Computed values

HfZrTi2NbN5 (Imm2), -1% uniaxial strain along [010] | r2SCAN | a: 3.127 Å | b-axis lattice constant: 4.378 Å | c: 15.61 Å | mass per unit volume: 8.213 g/cm³ | ⟨dNN⟩: 2.174 Å | minimum first-shell distance around Hf: 2.173 Å
SO2 (P43212) | PBEsol (remark: doubtful) | a: 5.766 Å | c: 7.185 Å | average distance from the S site to its 4 nearest neighbors: 2.056 Å
Pd1 Pt1 Si2 (Cc) | PBE | a: 7.101 Å | b-axis lattice constant: 12.15 Å | c: 5.640 Å | mass per unit volume: 9.769 g/cm³ | ⟨dNN⟩: 2.449 Å | angle between the a and c axes of the conventional cell: 90.05 degrees
Ba3TiO5 (I4/mcm), at 8 GPa | PBE | a: 7.147 Å | c: 11.74 Å | mass per unit volume: 5.980 g/cm³ | ⟨dNN⟩: 2.205 Å | minimum first-shell distance around Ba: 2.610 Å | longest Ba bond length in the first coordination shell: 2.958 Å
Li1 Mo3 S6 (P-3m1), at a pressure of 4.5 GPa | PBE+D3(BJ) | a: 3.167 Å | c: 17.22 Å | mass per unit volume: 5.411 g/cm³ | ⟨dNN⟩: 2.399 Å | minimum first-shell distance around Mo: 2.394 Å | longest Mo bond length in the first coordination shell: 2.437 Å
In4 N1 P2 Sb1 (R3m), +0.5% (0001) biaxial strain | r2SCAN | a: 4.132 Å | c: 41.06 Å | mass per unit volume: 5.392 g/cm³ | ⟨dNN⟩: 2.447 Å | minimum first-shell distance around P: 2.509 Å | longest P bond length in the first coordination shell: 2.583 Å
Hf1 S1 Se1 (P-3m1), +3% (0001) biaxial strain | PBE+D3(BJ) | a: 3.773 Å | c: 23.41 Å | mass per unit volume: 6.663 g/cm³ | ⟨dNN⟩: 2.629 Å | minimum first-shell distance around Se: 2.680 Å | longest Se bond length in the first coordination shell: 2.681 Å
C2 N3 Ta5 (R-3m), at a pressure of 8 GPa | PBEsol | a: 3.089 Å | c: 37.97 Å | mass per unit volume: 15.41 g/cm³ | ⟨dNN⟩: 2.169 Å | average distance from the Ta site to its 6 nearest neighbors: 2.188 Å